DFT results

gallium nitride (Ga13N2) in R-3m | GGA-PBEsol | heat of formation: 0.06 eV/atom
Sr-Ca-Ga compound SrCa2Ga2 in P4/mbm | BLYP (remark: doubtful: it includes the strain energy of another functional's geometry) | heat of formation: -0.42 eV/atom
In-Ag compound In7Ag in P-6m2 | PET-OMat-S (machine-learned potential) | heat of formation: 0.03 eV/atom
TiNi5Cu2 in I4/mmm | r²SCAN | heat of formation: -0.19 eV/atom
Ba2FeBiO6 in Fm-3m | GGA-PBEsol (remark: not the ground state) | heat of formation: -1.96 eV/atom
LaCrCl6 in Fm-3m | r²SCAN | heat of formation: -1.97 eV/atom
CoPtCu12 in R-3 | r²SCAN (remark: not the ground state) | heat of formation: 0.00 eV/atom
Mn-Fe compound Mn3Fe4 in R3m | r²SCAN (remark: not the ground state; doubtful) | heat of formation: 0.18 eV/atom
cadmium zinc sulfide (CdZn2S3) in Cmc2_1 | GGA-PBEsol | heat of formation: -0.75 eV/atom
Ta-W-Mo compound Ta3WMo2 in P4/mmm | r²SCAN | heat of formation: -0.16 eV/atom
potassium nickel chloride (K2NiCl5) in I4mm | optPBE-vdW | heat of formation: -1.47 eV/atom
Cs4OBr2 in I4/mmm | r²SCAN | heat of formation: -1.69 eV/atom